## rhombohedral Cd$_2$Mg$_5$S$_7$ (space group R3m, no. 160)
MACE-MPA-0+D3(BJ) (machine-learned potential) results
polycrystalline shear modulus in the Voigt-Reuss-Hill approximation: 16.91 GPa
Young's modulus E in the Hill approximation: 46.34 GPa
second-order elastic constant C$_{11}$: 89.13 GPa
second-order elastic constant C$_{12}$: 48.53 GPa
second-order elastic constant C$_{13}$: 41.61 GPa
second-order elastic constant C$_{33}$: 92.83 GPa

## InSb3SSe5 (space group Cm)
r2SCAN-L results
remark: doubtful
hole effective mass (harmonic mean over directions): 0.450 m_e

## orthorhombic Hf$_3$NbCN$_3$ (space group Pmmm, no. 47), using the Hf$_3$ZrCN$_3$ cell parameters
MS0 results
theoretical band-gap energy: 0.00 eV

## orthorhombic Al$_3$As$_2$Sb (space group Imm2, no. 44)
PET-MAD-S 1.6 (machine-learned potential) results
remark: without LO-TO splitting
ω$_{max}$(Γ): 348 1/cm

## tetragonal TaAg (space group P4/mmm, no. 123)
RPA@r2SCAN results
E$_{form}$: 0.42 eV per atom

## tetragonal Mg$_3$Y$_2$Sc (space group P4/mmm, no. 123)
HSE06 results
E$_{form}$: -0.11 eV per atom

## NiPd2Pt3Sb6 (space group R-3)
r2SCAN+rVV10 results
E$_{form}$: -0.40 eV per atom

## triclinic PdS$_2$Cl$_6$ (space group P$\bar{1}$, no. 2), under 2 GPa
HSE12 results
theoretical minimum direct energy gap: 3.395 eV

## trigonal LaScPd$_2$Ga$_2$ (space group P$\bar{3}$m1, no. 164)
r2SCAN results
room-temperature resistivity: 51.0 micro-ohm cm

## orthorhombic iridium monoboride (space group Pnma, no. 62)
PBEsol results
calculated density: 15.18 g/cm3
mean nearest-neighbour distance: 2.096 Å
lattice constant a: 5.754 Å
b lattice parameter: 3.830 Å
lattice constant c: 4.031 Å
min. NN distance for Ir: 2.096 Å

## monoclinic Ba$_2$Cu$_2$O$_3$ (space group C2/m, no. 12)
PBEsol results
compression modulus: 52 GPa

## monoclinic GdSnO (space group C2/m, no. 12)
SevenNet-l3i5 (machine-learned potential) results
E$_{form}$: -2.06 eV per atom

## tetragonal LaPtGe$_2$Sn (space group I4mm, no. 107)
PBEsol results
V/N: 21.7 Å³/atom

## Zr2Al (space group I4/mcm)
LAK results
remark: doubtful: it includes the strain energy of another functional's geometry
E$_{form}$: -0.38 eV per atom

## tetragonal Y$_2$VPO$_8$ (space group I$\bar{4}$m2, no. 119)
PET-OMAD-S (machine-learned potential) results
polycrystalline shear modulus in the Voigt-Reuss-Hill approximation: 54.84 GPa
Young's modulus E in the Hill approximation: 144.8 GPa
maximum zone-centre vibrational frequency of the computational cell: 999.4 1/cm
mixing enthalpy with respect to I41/amd YPO$_4$ and I41/amd YVO$_4$: 4.049 meV per atom
ν$_{VRH}$: 0.320
speed of sound (longitudinal, polycrystalline): 6.954 km/s

## cubic La$_2$CdSi (space group Fm$\bar{3}$m, no. 225)
HSE06 results
theoretical band-gap energy: 0.00 eV

## monoclinic Pd$_2$Cl$_5$F$_3$ (space group Cm, no. 8)
PET-MAD-S 1.6 (machine-learned potential) results
E$_{form}$: -0.75 eV per atom

## trigonal Ti$_3$Zn$_2$Ga (space group P$\bar{3}$m1, no. 164)
r2SCAN+SOC results
E$_{form}$: -0.32 eV per atom

## tetragonal Mo$_4$N$_3$ (space group I4/mmm, no. 139)
PBEsol results
lowest zone-center optical phonon frequency (negative if imaginary): -315.8 1/cm

## tetragonal MoIrPt (space group I4mm, no. 107)
vdW-DF-cx results
theoretical band-gap energy: 0.00 eV

## AlInGa2S4Se2 (space group P1, no. 1), +1.6% axial strain in the [010] direction
HSE06 results
V/N: 24.6 Å³/atom

## TaAlPt4 (space group F-43m)
r2SCAN+rVV10 results
density of electronic states g(E) within roughly 0.2 eV on either side of the Fermi level: 0.519 states/eV per atom

## rhombohedral ScZn$_2$SbO$_6$ (space group R3, no. 146), under uniaxial strain of +3.6% in the [0001] direction
PBEsol+U results
mean clamped-ion dielectric constant: 4.488
n$_∞$ (orientational average): 2.119
double refraction (n$_e$ − n$_o$): 0.014

## Mg2HfTiN4 (space group P2/m)
PET-OMAD-S (machine-learned potential) results
lowest zone-center optical phonon frequency (negative if imaginary): -117.8 1/cm